First-principles data

crystal & system & functional & remark & length of the breaking Al-N bond in the transition state [Å] & ν‡ (magnitude of the imaginary frequency, fixed slab) [cm^-1] & net charge on the adsorbate at the saddle point (Bader partitioning) [e] & ΔE_ZPE‡ for the forward reaction [eV] \\
\hline
reaction AlH(N(CH3)2)* → AlH* + N(CH3)2* on Al-terminated θ-CuAl2(001) & - & rev-vdW-DF2 & the surface itself rearranges & 3.23 & 96 & -0.34 & -0.06 \\
the reaction Al(N(CH3)2)2(acac)* → Al(N(CH3)2)(acac)* + N(CH3)2* on Al/Ir-terminated IrAl(110) & acac: acetylacetonate & rev-vdW-DF2 & - & 2.56 & 101 & -0.79 & -0.07 \\